Computed values

Calculations on CoGaNbO6 [P42nm] with r2SCAN+U yield a calculated VBM–CBM gap of 0.76 eV.
With r²SCAN, we obtain for Ca<sub>4</sub>O<sub>2</sub>Si [Pnma] a calculated VBM–CBM gap of 0.00 eV.